First-principles data

According to r2SCAN+rVV10, the (10-2) surface plane of triclinic C₁₂As₄N₁₂BrF₃₁ (P1, #1) has a surface energy of 0.1 J/m².
According to r2SCAN+U, triclinic BaSrCoUO₆ (P-1, #2) has a density of 7.15 g/cm³ and an energy above competing phases of 20 meV/atom.
At the r2SCAN+rVV10 level, the (110) surface plane of cubic Pt₉As₆Te₂ (Fm-3m, #225) shows a work function of 4.9 eV.
According to r²SCAN, the (210) surface plane of monoclinic CaMgSnSiP₄ (Pc, #7) has a surface energy of 0.7 J/m².
At the r2SCAN+U level, monoclinic Mg₄Mo₂O₉ (C2/c, #15) shows a largest atomic moment of 0.49 μB, a magnetisation of 0.15 T and a lead of parallel spins over the best other order of 1 meV per magnetic atom.
At the r²SCAN level, trigonal CsSc₉Se₁₂ (P31m, #157) shows a calculated band gap of 0.0 eV.
At the r2SCAN+U, scaled to measurement level, tetragonal ordered Mg₀.₇₅Hg₀.₂₅BeF₄ (P-4, #81) shows an energy of Mn²⁺'s emission from r2SCAN+U of 2.49 eV.
At the the study of a defect (r2SCAN, against HSE06's band edges) level, a Ni interstitial (Niᵢ) in tetragonal ordered HfGe₀.₄Si₀.₆O₄ (I-4, #82) shows a defect's formation energy in mid-gap, under the growth that favours it of 3.76 eV and a mid-gap cost of interstitial Ni from its element of 3.69 eV.